MACE-MPA-0 (machine-learned potential) gives CoAuAg4Sn6 (space group P-3m1) a C44 of 22.60 GPa, a ν (Hill average) of 0.388, a polycrystalline longitudinal elastic wave velocity vl of 3.043 km s⁻¹, a polycrystalline transverse sound velocity of 1.300 km s⁻¹ and a Debye temperature (elastic) of 154.6 K.
PET-OMat-S+D3(BJ) (machine-learned potential) predicts that ordered Al0.5Ga0.5N (space group P3m1) has a C44 of 100.1 GPa, a ν (Hill average) of 0.243, an empirical Vickers hardness estimate of 17.75 GPa, a polycrystalline longitudinal elastic wave velocity vl of 8.564 km s⁻¹, a polycrystalline transverse sound velocity of 4.987 km s⁻¹ and a Debye temperature (elastic) of 741.6 K.
PET-OMat-S+D3(BJ) (machine-learned potential) gives Ca4As2ClI (space group R-3m) a C44 of 21.64 GPa, a ν (Hill average) of 0.243, a polycrystalline longitudinal elastic wave velocity vl of 4.279 km s⁻¹, a polycrystalline transverse sound velocity of 2.491 km s⁻¹ and a Debye temperature (elastic) of 271.9 K.
SevenNet-l3i5 (machine-learned potential) gives V2Ce (space group P6/mmm) (at the lattice parameters of LuV2) a C44 of 18.24 GPa, a ν (Hill average) of 0.338, a polycrystalline longitudinal elastic wave velocity vl of 3.244 km s⁻¹, a polycrystalline transverse sound velocity of 1.604 km s⁻¹ and a Debye temperature (elastic) of 202.9 K.